Computed values

| compound | symmetry | theory | remark | result |
|---|---|---|---|---|
| Fm-3m SrS(100) on I-42m Ag2BaGeS4(001) | - | r²SCAN+rVV10 | - | work of separation per unit area 0.412 J m-2; shortest interatomic distance across the interface 2.65 Å; interface dipole barrier -0.775 eV |
| film of monoclinic TiO (20-1) on cubic Al (100) | - | r²SCAN+rVV10 | - | work of separation per unit area 1.90 J m-2; shortest interatomic distance across the interface 2.12 Å; contact potential difference (CPD) -1.55 eV |
| film of hexagonal Hf$_2$S (10-10) on monoclinic B$_4$C (010) | - | r²SCAN+rVV10 | this method failed a lab check: work of separation | work of separation per unit area 3.16 J m-2 |
| junction between InAlAs (In fraction 0.5625) and In$_{0.6875}$Ga$_{0.3125}$As$_{0.5}$P$_{0.5}$ on InP(001) | - | HSE06+SOC | - | CBO (In$_{0.6875}$Ga$_{0.3125}$As$_{0.5}$P$_{0.5}$ − In$_{0.5625}$Al$_{0.4375}$As) -0.302 eV; VBO (In$_{0.5625}$Al$_{0.4375}$As − In$_{0.6875}$Ga$_{0.3125}$As$_{0.5}$P$_{0.5}$) -0.0457 eV; calculated E$_g$(In$_{0.5625}$Al$_{0.4375}$As) 1.29 eV; calculated E$_g$(In$_{0.6875}$Ga$_{0.3125}$As$_{0.5}$P$_{0.5}$) 0.945 eV |
| film of cubic CoSi$_2$ (111) on rhombohedral Sb$_2$Te$_2$Se (0001), lattice match 2 | - | r²SCAN+rVV10 | - | shortest interatomic distance across the interface 2.89 Å; interface dipole barrier 0.621 eV |
| W on GaSb (001) | - | r²SCAN with HSE06 band edges | this method failed a lab check: a barrier's change between two contacts on one III–V crystal; this method failed a lab check: a barrier's change between two nitrides or other such compounds on Si or Ge | Φ$_{Bn}$ 0.448 eV; Φ$_{Bp}$ 0.0898 eV |
| Pnma CaSc2O4(001) on F-43m BP(110) | - | r²SCAN+rVV10 | - | work of separation per unit area 1.52 J m-2; shortest interatomic distance across the interface 1.48 Å; interface dipole barrier -2.96 eV |
| orthorhombic Ca$_2$GeO$_4$ (010)/tetragonal CuGaS$_2$ (101) heterojunction | - | r²SCAN+rVV10 with HSE06 band edges | - | VBO (Ca$_2$GeO$_4$ − CuGaS$_2$) -3.12 eV; CBO (Ca$_2$GeO$_4$ − CuGaS$_2$) 0.145 eV |
| R-3c LaAlO3(0001) on Cmc21 Si2N2O(100), fit 3 | - | r²SCAN+rVV10 | - | shortest interatomic distance across the interface 1.62 Å |
| film of cubic TiN (100) on orthorhombic ZnSb (001) | - | r²SCAN+rVV10 | this method failed a lab check: work of separation | work of separation per unit area 0.633 J m-2 |
| BaSrPb$_6$ (01-12) | P3m1 | r2SCAN meta-GGA | - | γ$_{surf}$ 0.4 J m-2 |
| tetragonal MgSb$_2$O$_6$ (001)/tetragonal Ba$_2$OTe (001) heterojunction | - | r²SCAN+rVV10 with HSE06 band edges | - | VBO (MgSb$_2$O$_6$ − Ba$_2$OTe) -1.84 eV; CBO (MgSb$_2$O$_6$ − Ba$_2$OTe) -0.986 eV |
| MgNi$_4$Ga$_3$ | Im-3m | r2SCAN meta-GGA | - | net spin moment 0.0 μB/atom |
| film of cubic Lu$_2$Ti$_2$O$_7$ (110) on cubic Cs$_2$SnCl$_6$ (110) | - | r²SCAN+rVV10 | - | work of separation per unit area 0.529 J m-2; shortest interatomic distance across the interface 2.82 Å; interface dipole barrier 0.144 eV |
| film of cubic ErAuSn (110) on tetragonal Ga$_2$AsP (100) [zincblende (110)], lattice match 2 | - | r²SCAN+rVV10 | - | work of separation per unit area 1.51 J m-2; shortest interatomic distance across the interface 2.55 Å; interface dipole barrier -0.588 eV |
| film of tetragonal ZrAl$_3$ (001) on tetragonal InGaSb$_2$ (001) [zincblende (100)] | - | r²SCAN+rVV10 | - | shortest interatomic distance across the interface 2.77 Å; interface dipole barrier -0.119 eV |